Calculated properties

Formula	Symmetry	Case	Method	Result
Mo7La7O30	R-3, no. 148	absolute temperature 600 K	r2SCAN+U	lattice thermal conductivity 1.4 W m⁻¹ K⁻¹; lattice thermal conductivity κ_pure of isotopically pure material 1.4 W m⁻¹ K⁻¹; polycrystalline lattice thermal conductivity (100 nm grain size) 1.3 W m⁻¹ K⁻¹; lattice thermal diffusivity αL 0.48 mm²/s; isochoric heat capacity per unit volume 2.91 MJ/(m³ K); heat-capacity-weighted anharmonic linewidth (% of frequency) 5.5
FeLa2LiO6	R-3, no. 148	absolute temperature 300 K	r2SCAN+U	κ_lat (a axis) 2.1 W m⁻¹ K⁻¹; κL,b 2.1 W m⁻¹ K⁻¹; κph ∥ c 3.0 W m⁻¹ K⁻¹
Mg6MnSe8	Fm-3m	at 600 K	DFT (r2SCAN)	lattice thermal conductivity 1.9 W m⁻¹ K⁻¹; lattice thermal conductivity κ_pure of isotopically pure material 1.9 W m⁻¹ K⁻¹; polycrystalline lattice thermal conductivity (100 nm grain size) 1.6 W m⁻¹ K⁻¹; lattice thermal diffusivity αL 0.98 mm²/s; isochoric heat capacity per unit volume 1.91 MJ/(m³ K); heat-capacity-weighted anharmonic linewidth (% of frequency) 5.6
V3AsTe3	P63/m, no. 176	absolute temperature 600 K	DFT (r2SCAN)	lattice thermal conductivity 2.0 W m⁻¹ K⁻¹; lattice thermal conductivity κ_pure of isotopically pure material 2.0 W m⁻¹ K⁻¹; polycrystalline lattice thermal conductivity (100 nm grain size) 1.4 W m⁻¹ K⁻¹; lattice thermal diffusivity αL 1.2 mm²/s; isochoric heat capacity per unit volume 1.68 MJ/(m³ K); heat-capacity-weighted anharmonic linewidth (% of frequency) 2.5